WSeS/SnS₂ van der Waals heterostructure by r2SCAN+rVV10 with HSE06 band edges -> CBM of WSeS relative to SnS₂ 0.906 eV